Simulation summary

At the PBEsol level, keatite (silicon dioxide) (uniaxial ε_[110] = -4.5%, ε⊥ = 0) shows a σ (uniaxial, tension positive) of -6.126 GPa. At the HSE06 level, SnCdPb2Te4 (R3m) (-1.5% [0001] uniaxial strain) shows a σ (uniaxial, tension positive) of -0.617 GPa.